compound	symmetry	theory	result	expt.
Tl2Cu2HfSe4	No. 21	r²SCAN+rVV10	magnetic moment 0.00 μ_B/atom	-
WB2O6	No. 8	DFT (PBEsol)	magnetic moment 0.00 μ_B/atom	-
In2GaSbSe3	P3m1	r²SCAN+rVV10	m*_DOS,e 0.10 m_0; lightest principal electron mass 0.09 m_0; m*e along the heaviest axis 0.13 m_0; energy separation to the next conduction band at the CBM 0.55 eV; valence-band DOS effective mass 0.77 m_0; effective hole mass mh* along the direction of smallest mass 0.24 m_0	-
Cs2TiH6	No. 155	DFT (r2SCAN)	cell volume per atom 22.9 Å3/atom	-
NaCa2IO6	P21/c	DFT (r2SCAN)	ρ 4.27 g/cm3; energy above the convex hull of competing phases -36 meV atom⁻¹; cohesive energy Ec 4.34 eV per atom	-
U4PdGa12	Im-3m	DFT (r2SCAN)	maximum local moment m_max 2.32 μ_B; μ_0M_s 0.00 T; magnitude of the spin polarisation P at the Fermi energy 0.0 %; energy of the lowest non-ferromagnetic order relative to the ferromagnetic state -58 meV per magnetic atom	-
CaY3ScSi3	P-31m	DFT (r2SCAN)	magnetic moment 0.00 μ_B/atom	-
In(NH3)2F3	No. 12	r²SCAN+rVV10	magnetic moment 0.00 μ_B/atom	-
β-VO(PO4)	Pnma	DFT (r2SCAN)	ρ 3.27 g/cm3; energy above the convex hull of competing phases 15 meV atom⁻¹; cohesive energy Ec 5.60 eV per atom	-
Li2ICl	No. 156	r²SCAN, static, by perturbation theory	powder d_eff in the static limit 0.42 pm/V; zero-frequency NLO coefficient d for co-polarized fields, maximized over direction 0.93 pm/V	-
La(HF2)3	No. 200	hybrid DFT (HSE06)	optical dielectric constant 2.28; frequency of the softest optical mode at the Brillouin-zone center 96 cm⁻¹; highest optical phonon frequency for q → 0 including the nonanalytic term 1795 cm⁻¹	-
NaAlSiO4	No. 7	r²SCAN, of the electrons alone, at long wavelengths	birefringence 0.007; RI 1.519	NaAlSiO4 (high carnegieite, cubic): refractive index 1.51 (at 589 nm, high-temperature form); NaAlSiO4 (nepheline, P63): size of the birefringence 0.004
In3TaSe2	No. 187	r²SCAN+rVV10	enthalpy of formation -0.48 eV per atom	-
PbSnGe2Te4	No. 160	r²SCAN+rVV10	ρ 6.78 g/cm3; energy above the convex hull of competing phases 35 meV atom⁻¹; cohesive energy Ec 3.28 eV per atom	-
Rb2Nb2OSe5	No. 4	DD-r²SCANH with spin-orbit coupling	difference between the lowest direct and fundamental band gaps (E_dir − Eg) in DD-r2SCANH 0.07 eV	-
LiBaCoH6	No. 160	hybrid DFT (HSE06)	calculated smallest direct band-gap energy Eg,dir 4.36 eV	-